Simulation summary

Crystal  Symmetry  Case  Functional  (0/-) charge transition level above the VBM [eV]  (0/-) charge transition level below the CBM [eV]
α-quartz SiO2  P3221  Al on Si's site next to Ge on Si's site, net spin 1 μB at charge 0 and 0 μB at charge -1  DD-r²SCAN  3.11  7.47